HSE predicts that CrHfCN [Fdd2] (remark: doubtful: it includes the strain energy of another functional's geometry) has an energy relative to the I-4m2 order of -13.30 meV/atom.
optB88-vdW gives orthorhombic CuNiP2Sr [F222, no. 22] (F222 ordering) (remark: doubtful: it includes the strain energy of another functional's geometry) an energy relative to the I-4m2 order of -6.830 meV/atom.